Computed values

* NbRhCu4 [F-43m]: MACE-MPA-0 (machine-learned potential) volume 13.0 Å³ per atom
* monoclinic CdGaInSe2Te2 [C2], at p = 4 GPa: PBEsol volume 27.3 Å³ per atom
* trigonal Cu2KNaTe2 [P-3m1]: r2SCAN volume 26.1 Å³ per atom
* kesterite Cu2NiS4Sn: r2SCAN volume 19.1 Å³ per atom
* rhombohedral Ba3La4O9 [R-3]: PBEsol volume 19.4 Å³ per atom
* tetragonal AlGaRu3W [I4/mmm]: r2SCAN volume 13.9 Å³ per atom
* AlNbO4 [I-4m2]: PBEsol volume 11.4 Å³ per atom
* tetragonal LaNiSb2 [P4/nmm], (110) biaxial strain, ε = +1%: r2SCAN volume 24.9 Å³ per atom